First-principles data

When the aqueous [TeO₂(C₂H₄NO₂)(OH)₃]²⁻ ion (octahedral, singlet, ligand bound by 1 amine N; ligand, in any protonation state: glycinate) is calculated with ωB97M-V/SMD//B3LYP-D4 with no outer waters, the Wiberg bond index between Te and the amine N of the ligand is 0.30, the min. Wiberg BO for Te–O(oxo) is 0.87, the maximum tellurium–oxo bond order (Wiberg) is 0.90, the smallest WBI between Te and coordinated OH⁻ is 0.51 and the highest Wiberg bond index (WBI) between Te and a hydroxide ligand is 0.57. When a Ge dangling bond with mixed back-bonding (two Si, one Ge) near SiO₂-covered relaxed Si₀.₅Ge₀.₅(001) (0.9 Å into the Si0.5Ge0.5 from interface 1, total charge 0, reaction: Ge-H + H2O → Ge-OH + H2) is calculated with HISS (remark: one path at one site in one model; not checked against measurements), the ΔE_IS relative to a lone neutral passivated DB and H₂O gas is -0.17 eV, the TS energy vs. isolated neutral passivated site + H₂O(g) is 2.23 eV and the final-state energy E_FS measured from the neutral passivated site and gas-phase H₂O at infinite separation is 1.21 eV. When a C atom (in a molecule with no bond to the surface; bonded to H and 2 C; one of 2 alike) of intact adsorbed Pd(acac)2 on α-cristobalite SiO2(101) with 4.9 single silanols per nm² (coverage 0.61 per nm²) is calculated with HSE06 ΔSCF on r²SCAN+rVV10 geometries (remark: not checked against measurements), the core-level C 1s binding-energy shift (relative to C bonded to H and 2 C in gaseous Pd(acac)2) is 0.49 eV. We ran DD-PBE0 on HSE06 geometries on a Ni_{C} center in cubic carbon [Fd3̄m] (charge -1, spin 3/2, about Td symmetry) and found that its total spin population on the C atoms is 1.61 electrons and its total spin population on the Ni atoms is 1.39 electrons.